Si: the Si(001) surface with 1 As, 1 P, 1 Si and 2 H added, structure ab8caf by PBEsol => energy relative to the starting structure -0.70 eV